Computed values

formula	space group	method	calculated Eg [eV]	experiment
trigonal Ba2SrC6F5	#156	r2SCAN	0.00	-
Ti3Mo4C7	R3	r2SCAN	0.00	-
Mg3Ga2P4	I-42m	G0W0 with spin-orbit coupling	1.72	-
monoclinic Cu2Be13Te14	#6	HSE06	0.78	-
MgBe2O3	Pnma	HSE06	7.25	-
rhombohedral In2S3	#167	DD-r2SCANH with spin-orbit coupling	1.79	In2S3 (I41/amd): band gap 1.96 eV
trigonal Sb5Te4	#164	vdW-DF-cx	0.00	-
orthorhombic MgAlB6	#64	DD-r2SCANH	1.09	-
tetragonal AgGa4Al4	#139	revTPSS	0.00	-
monazite-type CaSO4	-	r2SCAN+rVV10	6.53	-
triclinic LiMoOBrF4	#1	HSE06	1.61	-
monoclinic PtHfO4	#13	HSE06	2.72	-
SrPo2O2(BO3)2	R-3m	r2SCAN+rVV10	3.05	-
monoclinic ScHf2Ir2PtSnBiTe	#8	HSE06	0.80	-
ScAsO4	Cmmm	r2SCAN	1.51	-
rhombohedral Co15Al13	#148	r2SCAN	0.00	-